Computed values

Task: estimate the r2SCAN molecular dynamics result for the recoil ejection of O from the surface of α-cristobalite SiO2(101) with 4.9 single silanols per nm² (single trajectory, O bonded to 2 Si atoms of the slab and 1.50 Å lower than the highest atom, given 12.07 eV of kinetic energy along the outward normal, 1.63 nm² supercell, T = 0 K).
Answer: kinetic energy of the O along the normal (at 4.57 fs) 10.26 eV, kinetic energy of the O along the normal (at 9.87 fs) 6.40 eV, kinetic energy of the O along the normal (at 15.67 fs) 3.39 eV, kinetic energy of the O along the normal (at 26.07 fs) 1.77 eV, kinetic energy of the O along the normal (at 38.07 fs) 1.04 eV and kinetic energy of the O along the normal (at 53.07 fs) 0.61 eV

Task: estimate the r2SCAN molecular dynamics result for the recoil ejection of O from the surface of initially bare TiN(100), then modified (N replaced by O: 2.8 per nm²) (single trajectory, O bonded to 5 Ti atoms of the slab and 0.14 Å lower than the highest atom, given 9.485 eV of kinetic energy along the outward normal, 0.71 nm² supercell, T = 0 K).
Answer: kinetic energy of the O along the normal (at 49.74 fs) 1.60 eV and kinetic energy of the O along the normal (at 62.43 fs) 1.34 eV